DFT results

NbTa2SbO10 in #6 / LAK (remark: doubtful) / CBM effective mass 1.26 m_0
CdSbAsO5 in P-1 / DFT-HSE06 / computed band-gap energy 3.7 eV
1T-HfTe2 in P-3m1, Na substituting for Hf, 1 in 9 / r²SCAN+D3(BJ) / unit-cell parameter a 3.998 Å / c-axis length 6.629 Å / average of the 6 shortest interatomic distances from the doping site 3.034 Å / volume change per atom -0.755 %
RbCsTe in #129, V_{Te} (q = 0) center, 24-atom cell, μi = μi(pure element) / DFT-HSE06 (remark: doubtful: it includes the strain energy of another functional's geometry) / defect formation enthalpy ΔHf 3.9 eV
SrN6 in #70, S_{N} center (3-fold site), site fraction 1/36 / DFT-r2SCAN / unit-cell parameter a 6.140 Å / cell length b 11.66 Å / c-axis length 11.95 Å / d_avg (doped site to nearest atom) 1.736 Å / volume change per atom 2.507 %
RbCaCl3 in R3c, (11-20) surface, 7.5 Å film / DFT-HSE06 / computed band-gap energy 6.1 eV
Ti4C2O in C2/m, (001) surface, 4.6 Å film / MACE-MPA-0 (machine-learned potential) / surface energy 2.1 J/m²
Ga2Ca3O6(101) slab in #139, 3.7 Å thin film / HSE12 / EA 2.7 eV
Zr4O4Te3S in #107 / rev-vdW-DF2 (remark: doubtful: the cell and its end members may not have kept one structure) / ΔH_mix relative to ZrOTe (P4/nmm) and ZrOS (P4/nmm) 36.55 meV atom⁻¹
Bi3Se4 in #166, P_{Se} center (6-fold site), site fraction 1/16 / PET-MAD-S 1.6 (machine-learned potential) (remark: doubtful: it includes the strain energy of another functional's geometry) / substitution energy E_sub 0.3 eV
NbIr3 in P63/mmc / AM05 / N(E) within ~0.4 eV of EF 0.415 states/eV per atom
Co2ZrSi2 in I4/mmm, Ga substituting for Zr, 1 in 5 / r²SCAN+rVV10 / substitution energy E_sub 4.4 eV
B1 ScSe(110) slab, 3.8 Å thin film / DFT-HSE06 / work function 3.1 eV
MnFe6Pt3Ni4 in P4mm / DFT (LDA) / N(E) within ~0.4 eV of EF 1.051 states/eV per atom / spin polarization near the Fermi level -37.54 % / largest local spin magnetic moment μ_spin 3.202 Bohr magnetons
Ga3Ru2Ca(110) slab in #63, 18.1 Å thin film / mTASK / N(E) within ~0.2 eV of EF 0.513 states/eV per atom
AlZnCa6(100) slab in #139, 13.2 Å thin film / WC (remark: doubtful: it includes the strain energy of another functional's geometry) / surface energy 0.8 J/m²
MgCaP2Se6 in #146 / HSE06+D3 / unit-cell parameter a 6.577 Å / c-axis length 20.85 Å / ρ_calc 3.827 g cm⁻³ / average nearest-neighbour interatomic distance 2.320 Å / mean Se NN distance 2.187 Å
Al2Sc3YN6 in #10, V_{Sc} (q = 0) center (site 2 of 2), 24 atoms per supercell / DFT-HSE06 (remark: doubtful: the moment doesn't fit the electron count, so bands are partly filled on this k-mesh) / computed width of the largest electronic gap close to EF 1.051 eV / computed occupied-unoccupied gap 0.000 eV / net spin magnetic moment per cell 2.25 Bohr magnetons / largest local spin magnetic moment μ_spin 0.306 Bohr magnetons
ordered Hf0.5Ti0.5As0.5P0.5 in #164 / BEEF-vdW (remark: doubtful: it includes the strain energy of another functional's geometry) / E_f -1.1 eV atom⁻¹
CaLu2Po4 in P2/m, neutral Po vacancy (5-fold site), 28-atom cell, from the pure elements / DFT-PBEsol / defect formation enthalpy ΔHf 3.3 eV
cubic CaSiO3 perovskite, Lu_{Ca} center, site fraction 1/8 / rMS-RPBEl (remark: doubtful) / net spin magnetic moment per cell 0.326 Bohr magnetons / largest local spin magnetic moment μ_spin 0.022 Bohr magnetons
BiSc4Se3 in #47, V_{Se} (q = 0) center (site 1 of 2), 32 atoms per supercell / DFT-PBEsol / N(E) within ~0.4 eV of EF 0.593 states/eV per atom
Bi3PtBa(010) slab in #31, 6.5 Å thin film / DFT-r2SCAN / work function 3.3 eV
CoRh5La8 in #82, Mn_{Rh} center (site 1 of 2), site fraction 1/10 / HSE12 / spin polarization near the Fermi level -10.12 % / net spin magnetic moment per cell 6.339 Bohr magnetons / largest local spin magnetic moment μ_spin 4.652 Bohr magnetons